Simulation summary

[HSE06 hybrid DFT] Au₂CuSn₃ [P312], neutral vacant Cu site, 36-atom cell: density of states within about 0.4 eV of the Fermi level = 0.332 states/eV per atom
[r2SCAN+SOC] Hf₂N₄NbTi [I4̄m2], neutral vacant Hf site (site 2 of 2), 32-atom cell, from the pure elements (remark: doubtful): formation energy = 2.15 eV
[DFT (PBEsol)] Ba₂Mg₆Sn₃ [P6̄2m]: volume = 28.9 Å³ per atom
[SG4] Zr2IrZn [P21/m], (001) surface, 12.2 Å film (remark: doubtful: it includes the strain energy of another functional's geometry): surface energy = 2.26 J/m²
[WC] NaAgF6 [R-3], Mg substituting for Na, 1 in 4 (remark: doubtful: it includes the strain energy of another functional's geometry): substitution energy = -3.41 eV
[HSE12] Cs2CaCd2S4 [C2/m], (010) surface, 6.3 Å film (remark: doubtful: the cell's symmetry or starting geometry may have kept it from a lower structure): calculated band gap = 2.19 eV
[DFT (PBEsol)] P₃SeY₄ [I4/mmm], neutral P interstitial, 32-atom cell, from the pure elements: formation energy = 3.12 eV
[HSEsol] A15 Nb₃Sn, Y substituting for Nb, 1 in 24: density of states within about 0.4 eV of the Fermi level = 0.819 states/eV per atom
[HSE06 hybrid DFT] ordered Sc₂As₀.₅Sb₀.₅Bi [P2/m], P substituting for Bi (site 1 of 2), 1 in 8: density of states within about 0.4 eV of the Fermi level = 0.137 states/eV per atom
[HSE06 hybrid DFT] BeNaP [P4/nmm], (100) surface, 13.1 Å film: mean distance to the nearest neighbour = 2.411 Å, distance between the film's outermost nuclei = 11.63 Å, shortest distance between two atoms = 2.121 Å
[r2SCAN meta-GGA] Sr6N2OF3 [C2/m], (010) surface, 5.6 Å film: work function = 2.35 eV
[HSE06 hybrid DFT] ordered Ta₀.₅Nb₀.₅NiAl₂ [Cm] (remark: doubtful: it includes the strain energy of another functional's geometry): formation energy = -0.24 eV per atom